Calculated properties

With transition-state theory on rev-vdW-DF2//r2SCAN+rVV10 (no better than guessing on published processes), we obtain for the initial uptake of bis(ethylcyclopentadienyl)ruthenium after the inhibitor butanal (100 Pa; a full layer wherever it stays) on bare W(110) versus methylated amorphous SiO2 (a model of SiOCH), with 2.8 Si-CH3 and 1.4 OH per nm² (precursor at 10 Pa) (remark: this method missed its lab check on sticking probabilities; first steps on ideal surfaces, not a film's selectivity; one patch of a glass that a learned potential made; the slab may have a lower form; this approach missed its lab check on selectivity; uptake on SiOCH may be too high; uptake on W(110) may be too high) a log10(R_W(110)/R_SiOCH) for uptake at 250 °C of -1.7 and a log10(R_W(110)/R_SiOCH) for uptake at 350 °C of -2.2.